[r²SCAN+rVV10] Au (111) bonded to N-terminated ε-Fe2N-type Ta2N (0001): work of separation = 1.28 J/m^2, W_adh (upper limit 2 × metal surface energy) = 1.28 J/m^2, contact angle (CA) = 87.5 deg, film–substrate separation = 1.92 angstrom
[r²SCAN+rVV10] Fm-3m CaF2(110) on I-42d CuGaSe2(110): work of separation = 0.678 J/m^2, shortest interatomic distance across the interface = 1.90 angstrom, dipole-induced potential shift at the interface = -2.01 eV
[r²SCAN+rVV10] cubic CdS (100) on top of cubic CuI (100), lattice match 2: work of separation = 1.42 J/m^2, shortest interatomic distance across the interface = 2.22 angstrom, dipole-induced potential shift at the interface = 0.191 eV
[r²SCAN+rVV10] cubic CaO (100) on top of hexagonal CdS (10-10): work of separation = 0.714 J/m^2, shortest interatomic distance across the interface = 2.29 angstrom, dipole-induced potential shift at the interface = -2.45 eV
[r²SCAN+rVV10] cubic LiCl (100) on top of rutile-type CoF2 (100): work of separation = 0.309 J/m^2, shortest interatomic distance across the interface = 1.92 angstrom, dipole-induced potential shift at the interface = -0.124 eV
[r²SCAN+rVV10] cubic Ir (111) on top of wurtzite-derived Zn2PN3 (100) (remark: this method failed a lab check: work of separation): work of separation = 2.32 J/m^2
[r²SCAN+rVV10] cubic SrO (100) on top of eulytine-type Bi4Ge3O12 (100): work of separation = 1.21 J/m^2, shortest interatomic distance across the interface = 1.78 angstrom, dipole-induced potential shift at the interface = -2.30 eV
[r²SCAN+rVV10] orthorhombic Mo2C (010) on top of monoclinic La2Si2O7 (001) (remark: this method failed a lab check: work of separation): work of separation = 1.58 J/m^2